Calculated properties

## aqueous Hf–O cleavage reaction between NH2OH (reacting at its O site) and Hf(OH)3-OHf(OH)3 (a molecular model of HfO2), 3 further explicit waters, etchant at 1 mol/L, a path on which the metal first binds the new group
PBE0-D3(BJ)/SMD//B3LYP-D4 results
remark: this method missed its lab check; the change with temperature is unreliable; the metal has fewer neighbors than in many solids, so may react far more easily than its film; the metal may hold too few waters; ωB97M-V's barriers on metals are below measured ones; forms with a further bridge, which can be much lower, were left out
log10 of the Eyring rate per bond in s⁻¹ (80 °C, 1 mol/L of etchant): 5.9

## Si–O bond cleavage in Si(OH)F2-OSiH3 (a cluster model of SiO2) by HF in aqueous solution, 1 further explicit water, etchant at 1 mol/L, associative path
ωB97M-V/C-PCM//B3LYP-D4 results
remark: this method missed its lab check; the change with temperature is unreliable
log10 of the Eyring rate per bond in s⁻¹ (80 °C, 1 mol/L of etchant): 2.4

## Ga–Sb oxidation by Br2(aq) in GaSb modeled as the GaCl2(H2O)-SbH2 cluster, 3 further explicit waters, etchant at 1 mol/L, multistep oxidation
ωB97M-V/C-PCM//B3LYP-D4 results
remark: this method missed its lab check; the change with temperature is unreliable; a deeper minimum may come first, from which it would be higher; rough, as its top isn't a saddle; the metal has fewer neighbors than in many solids, so may react far more easily than its film; the metal may hold too few waters; ωB97M-V's barriers on metals are below measured ones
log10 of the Eyring rate per bond in s⁻¹ (80 °C, 1 mol/L of etchant): 10.7

## Si–Si bond cleavage in the SiGe cluster model SiF3-Si(SiH3)2GeH3 by F⁻ in aqueous solution, 3 further explicit waters, etchant at 1 mol/L, associative path
PBE0-D3(BJ)/SMD//B3LYP-D4 results
remark: this method missed its lab check; the change with temperature is unreliable; the vibrations don't confirm a saddle
log10 of the Eyring rate per bond in s⁻¹ (80 °C, 1 mol/L of etchant): 6.1

## the aqueous cleavage of the Si-O bond of Si(OH)-O at a corner of the cube Si8O12, whose other corners bear H (a cluster model of SiO2) by HF, 3 further explicit waters, etchant at 1 mol/L, associative path
LC-ωPBE-D3(BJ)/SMD//B3LYP-D4 results
remark: this method missed its lab check; the change with temperature is unreliable
log10 of the Eyring rate per bond in s⁻¹ (80 °C, 1 mol/L of etchant): 2.0

## Ge–N bond scission by HF(aq) in the GeF3-NH2 cluster model of an oxidized Ge nitride surface, 3 further explicit waters, etchant at 1 mol/L, associative path
ωB97M-V/C-PCM//B3LYP-D4 results
remark: this method missed its lab check; the change with temperature is unreliable
log10 of the Eyring rate per bond in s⁻¹ (80 °C, 1 mol/L of etchant): -1.4

## the aqueous cleavage of the Si-O bond of Si(OH)2-O in the ring Si(OH)2O(SiH2O)2 (a cluster model of strained SiO2) by two HF, 3 further explicit waters, etchant at 1 mol/L, its parts already together, associative path
LC-ωPBE-D3(BJ)/SMD//B3LYP-D4 results
remark: this method missed its lab check; the change with temperature is unreliable
log10 of the Eyring rate per bond in s⁻¹ (80 °C, 1 mol/L of preassociated etchant): 3.1

## Ti–O bond cleavage in Ti(OH)3-OTi(OH)3 (a cluster model of TiO2) by HF in aqueous solution, 6 further explicit waters, etchant at 1 mol/L, a path on which the metal first binds the new group
PBE0-D3(BJ)/SMD//B3LYP-D4 results
remark: this method missed its lab check; the change with temperature is unreliable; the metal has fewer neighbors than in many solids, so may react far more easily than its film; the metal may hold too few waters; ωB97M-V's barriers on metals are below measured ones; forms with a further bridge, which can be much lower, were left out
log10 of the Eyring rate per bond in s⁻¹ (80 °C, 1 mol/L of etchant): 6.0

## Ge–O scission by HF2⁻(aq) in the Ge(OH)3-OSiH3 cluster representing the oxide of SiGe, 2 further explicit waters, etchant at 1 mol/L, associative path
r²SCAN-D4/SMD//B3LYP-D4 results
remark: this method missed its lab check; the change with temperature is unreliable
log10 of the Eyring rate per bond in s⁻¹ (80 °C, 1 mol/L of etchant): 6.9

## the aqueous cleavage of the Si-C bond of SiF3-CH2NH2 (a cluster model of a low-k film, as made or after a plasma) by water, 3 further explicit waters, in pure water, associative path
PBE0-D3(BJ)/SMD//B3LYP-D4 results
remark: this method missed its lab check; the change with temperature is unreliable
log10 of the Eyring rate per bond in s⁻¹ (80 °C, in pure water): -7.3
log10 of the Eyring rate per bond in s⁻¹ (160 °C, in pure water): -3.7

## cleavage of the Sn–O bond of the tin silicate cluster model SnF3-OSi(OH)3 by OH⁻ in water, 3 further explicit waters, etchant at 1 mol/L, hydrolysis
ωB97M-V/C-PCM//B3LYP-D4 results
remark: this method missed its lab check; the change with temperature is unreliable; the metal has fewer neighbors than in many solids, so may react far more easily than its film; the metal may hold too few waters; ωB97M-V's barriers on metals are below measured ones; forms with a further bridge, which can be much lower, were left out
log10 of the Eyring rate per bond in s⁻¹ (80 °C, 1 mol/L of etchant): 5.2

## Si(CH2OH)(OH)2-OSiH3 + F⁻ Si-O bond-cleavage step in water, on a cluster model of a low-κ film or silane monolayer, 3 further explicit waters, etchant at 1 mol/L, associative path
DLPNO-CCSD(T)/CBS//B3LYP-D4 plus ωB97M-V/SMD solvation results
remark: this method missed its lab check; the change with temperature is unreliable
log10 of the Eyring rate per bond in s⁻¹ (80 °C, 1 mol/L of etchant): 2.6

## the aqueous oxidation of the Si-H bond of SiH3-H by H2O2 with F⁻, 3 further explicit waters, etchant at 1 mol/L, its parts already together, multistep oxidation
ωB97M-V/C-PCM//B3LYP-D4 results
remark: this method missed its lab check; the change with temperature is unreliable
log10 of the Eyring rate per bond in s⁻¹ (80 °C, 1 mol/L of preassociated etchant): -5.7

## Si–N bond cleavage in the silicon nitride cluster model Si(OH)F2-NHSiH3 by HF with HCl in aqueous solution, 3 further explicit waters, etchant at 1 mol/L, its parts already together, associative path
r²SCAN-D4/SMD//B3LYP-D4 results
remark: this method missed its lab check; the change with temperature is unreliable; ωB97M-V's Si-N barriers are far below those from measured etch rates
log10 of the Eyring rate per bond in s⁻¹ (80 °C, 1 mol/L of preassociated etchant): 5.4

## hydrolytic Ge–N bond scission by H2O in aqueous solution (oxidised germanium nitride surface modelled as a GeF3-NHGe(OH)3 cluster), 3 further explicit waters, in pure water, associative path
LC-ωPBE-D3(BJ)/SMD//B3LYP-D4 results
remark: this method missed its lab check; the change with temperature is unreliable
log10 of the Eyring rate per bond in s⁻¹ (80 °C, in pure water): 6.3
log10 of the Eyring rate per bond in s⁻¹ (160 °C, in pure water): 7.6

## rupture of the silicon–oxygen bond of the low-k organosilicate model compound Si(CH3)(OH)2-OSiH3 by the HF2⁻ anion in an aqueous medium, 2 further explicit waters, etchant at 1 mol/L, associative path
PBE0-D3(BJ)/SMD//B3LYP-D4 results
remark: this method missed its lab check; the change with temperature is unreliable
log10 of the Eyring rate per bond in s⁻¹ (80 °C, 1 mol/L of etchant): 2.5

## Nb–N bond scission by H3PO4(aq) in the NbO(OH)2-NHNbO(OH)2 cluster model of an oxidized Nb nitride surface, 3 further explicit waters, etchant at 1 mol/L, a path on which the metal first binds the new group
PBE0-D3(BJ)/SMD//B3LYP-D4 results
remark: this method missed its lab check; the change with temperature is unreliable; the metal has fewer neighbors than in many solids, so may react far more easily than its film; the metal may hold too few waters; ωB97M-V's barriers on metals are below measured ones; forms with a further bridge, which can be much lower, were left out
log10 of the Eyring rate per bond in s⁻¹ (80 °C, 1 mol/L of etchant): 7.3
log10 of the Eyring rate per bond in s⁻¹ (160 °C, 1 mol/L of etchant): 8.4

## combined attack of HF and H3O⁺ on a SiH2(GeH3)-OH cluster representing SiGe with Si–O bond rupture in aqueous medium, 3 further explicit waters, etchant at 1 mol/L, its parts already together, associative path
ωB97M-V/C-PCM//B3LYP-D4 results
remark: this method missed its lab check; the change with temperature is unreliable
log10 of the Eyring rate per bond in s⁻¹ (80 °C, 1 mol/L of preassociated etchant): 3.5

## the aqueous cleavage of the W-O bond of WO2(OH)-OWO2OH (a cluster model of WO3) by acid hydrolysis with H3O⁺, 3 further explicit waters, etchant at 1 mol/L, hydrolysis
LC-ωPBE-D3(BJ)/SMD//B3LYP-D4 results
remark: this method missed its lab check; the metal has fewer neighbors than in many solids, so may react far more easily than its film; the metal may hold too few waters; ωB97M-V's barriers on metals are below measured ones; forms with a further bridge, which can be much lower, were left out
log10 of the Eyring rate per bond in s⁻¹ (25 °C, 1 mol/L of etchant): 4.7

## aqueous cleavage of the Ge-O bond of Ge(GeH3)3-OH (a cluster model of germanium) by HF2⁻, 3 further explicit waters, etchant at 1 mol/L, associative path
LC-ωPBE-D3(BJ)/SMD//B3LYP-D4 results
remark: this method missed its lab check; the change with temperature is unreliable
log10 of the Eyring rate per bond in s⁻¹ (80 °C, 1 mol/L of etchant): 4.9

## Sc-O hydrolysis step in acidic wet etching of Sc2O3 (modeled by the Sc(OH)2(H2O)-OSc(OH)2(H2O) cluster) with aqueous H3O⁺, 3 further explicit waters, etchant at 1 mol/L, hydrolysis
r²SCAN-D4/SMD//B3LYP-D4 results
remark: this method missed its lab check; the change with temperature is unreliable; the metal has fewer neighbors than in many solids, so may react far more easily than its film; the metal may hold too few waters; ωB97M-V's barriers on metals are below measured ones; forms with a further bridge, which can be much lower, were left out
log10 of the Eyring rate per bond in s⁻¹ (80 °C, 1 mol/L of etchant): 6.3
log10 of the Eyring rate per bond in s⁻¹ (160 °C, 1 mol/L of etchant): 7.3

## HF2⁻ attack on a GeH2F-SiH3 cluster representing SiGe with Ge–Si bond rupture in aqueous medium, 3 further explicit waters, etchant at 1 mol/L, associative path
ωB97M-V/C-PCM//B3LYP-D4 results
remark: this method missed its lab check; the change with temperature is unreliable; rough, as its top isn't a saddle; ωB97M-V's barriers for Ge and SiGe are far above those from measured etch rates
log10 of the Eyring rate per bond in s⁻¹ (80 °C, 1 mol/L of etchant): -11.6

## Si-H bond oxidation by H2O2 together with F⁻ in water, with the Si(SiH3)2F-H cluster representing silicon, 3 further explicit waters, etchant at 1 mol/L, its parts already together, multistep oxidation
PBE0-D3(BJ)/SMD//B3LYP-D4 results
remark: this method missed its lab check; the change with temperature is unreliable
log10 of the Eyring rate per bond in s⁻¹ (80 °C, 1 mol/L of preassociated etchant): 2.2

## the aqueous oxidation of the Ge-H bond of Ge(GeH3)3-H (a cluster model of germanium) by H2O2 with F⁻, 3 further explicit waters, etchant at 1 mol/L, its parts already together, one-step oxidation
r²SCAN-D4/SMD//B3LYP-D4 results
remark: this method missed its lab check; the change with temperature is unreliable; B3LYP-D4 and ωB97M-V disagree, so the saddle may be misplaced; ωB97M-V's barriers for Ge and SiGe are far above those from measured etch rates
log10 of the Eyring rate per bond in s⁻¹ (80 °C, 1 mol/L of preassociated etchant): -1.4

## aqueous Si(GeH3)(OH)2-GeH3 + F⁻ reaction (Si–Ge cleavage, SiGe cluster model), 6 further explicit waters, etchant at 1 mol/L, associative path
ωB97M-V/C-PCM//B3LYP-D4 results
remark: this method missed its lab check; the change with temperature is unreliable; ωB97M-V's barriers for Ge and SiGe are far above those from measured etch rates
log10 of the Eyring rate per bond in s⁻¹ (80 °C, 1 mol/L of etchant): 7.6

## aqueous acid etch step on an oxidized Hf nitride surface (cluster Hf(OH)3-NH2, Hf-N bond hydrolyzed with H3O⁺), 3 further explicit waters, etchant at 1 mol/L, hydrolysis
r²SCAN-D4/SMD//B3LYP-D4 results
remark: this method missed its lab check; the change with temperature is unreliable; the metal has fewer neighbors than in many solids, so may react far more easily than its film; the metal may hold too few waters; ωB97M-V's barriers on metals are below measured ones
log10 of the Eyring rate per bond in s⁻¹ (80 °C, 1 mol/L of etchant): 6.4
log10 of the Eyring rate per bond in s⁻¹ (160 °C, 1 mol/L of etchant): 7.6

## aqueous GeH2(SiH3)-SiH3 + F⁻ reaction (Ge–Si cleavage, SiGe cluster model), 4 further explicit waters, etchant at 1 mol/L, direct path with no adduct
r²SCAN-D4/SMD//B3LYP-D4 results
remark: this method missed its lab check; the change with temperature is unreliable; ωB97M-V's barriers for Ge and SiGe are far above those from measured etch rates
log10 of the Eyring rate per bond in s⁻¹ (80 °C, 1 mol/L of etchant): -14.0

## aqueous cleavage of the Si-As bond of SiH2(OH)-AsH2 (a cluster model of arsenic-doped silicon) by water (helped by NH3), 3 further explicit waters, etchant at 1 mol/L, associative path
r²SCAN-D4/SMD//B3LYP-D4 results
remark: this method missed its lab check; the change with temperature is unreliable
log10 of the Eyring rate per bond in s⁻¹ (80 °C, 1 mol/L of etchant): 4.9

## Ge–F bond cleavage in Ge(OH)3-F by HF2⁻ in aqueous solution, 3 further explicit waters, etchant at 1 mol/L, associative path
ωB97M-V/C-PCM//B3LYP-D4 results
remark: this method missed its lab check; the change with temperature is unreliable
log10 of the Eyring rate per bond in s⁻¹ (80 °C, 1 mol/L of etchant): 9.3

## Si etch reaction in which HF2⁻(aq) accompanied by NH4⁺(aq) cleaves the Si-Si bond of the model cluster Si(SiH3)2F-SiH3, 3 further explicit waters, etchant at 1 mol/L, its parts already together, associative path
ωB97M-V/C-PCM//B3LYP-D4 results
remark: this method missed its lab check; the change with temperature is unreliable
log10 of the Eyring rate per bond in s⁻¹ (80 °C, 1 mol/L of preassociated etchant): -2.9

## OH⁻ attack on an In(OH)2(H2O)-AsH2 cluster representing InAs with In–As bond rupture in aqueous medium, 2 further explicit waters, etchant at 1 mol/L, hydrolysis
r²SCAN-D4/SMD//B3LYP-D4 results
remark: this method missed its lab check; the change with temperature is unreliable; the metal has fewer neighbors than in many solids, so may react far more easily than its film; the metal may hold too few waters; ωB97M-V's barriers on metals are below measured ones
log10 of the Eyring rate per bond in s⁻¹ (80 °C, 1 mol/L of etchant): -2.8

## HF-induced Ge-Ge bond breaking in Ge(GeH3)(OH)2-GeH3 (a germanium cluster model) in water, no further explicit waters, etchant at 1 mol/L, direct path with no adduct
PBE0-D3(BJ)/SMD//B3LYP-D4 results
remark: this method missed its lab check; the change with temperature is unreliable; ωB97M-V's barriers for Ge and SiGe are far above those from measured etch rates
log10 of the Eyring rate per bond in s⁻¹ (80 °C, 1 mol/L of etchant): -13.5